First-principles data

r²SCAN+rVV10 predicts that a shorted capacitor of tetragonal (P4mm) KNbO3 (001) between TiN(001) electrodes (17 cation planes thick, ending in NbO2, rock-salt TiN strained to fit the film, abrupt single-domain model, at the interface that the polarization points away from) (remark: not checked against measurements; the electrode is strained by up to 6.0%) has an areal density of contacts from the film's Nb to the electrode's Ti of 25.4 per nm², a shortest length of contacts from the film's Nb to the electrode's Ti of 3.08 Å and a mean length of contacts from the film's Nb to the electrode's Ti of 3.08 Å.

r²SCAN+rVV10 predicts that a shorted MIM structure with TiC(001) plates and a (001)-oriented P4mm KNbO3 insulator (16 cation planes thick, ending in NbO2 below and KO above, rock-salt TiC strained to fit the film, abrupt single-domain model, polarized toward the top interface, at the interface that the polarization points away from) (remark: not checked against measurements; the electrode is strained by up to 8.1%) has an areal density of contacts from the film's Nb to the electrode's Ti of 25.4 per nm², a shortest length of contacts from the film's Nb to the electrode's Ti of 3.05 Å and a mean length of contacts from the film's Nb to the electrode's Ti of 3.06 Å.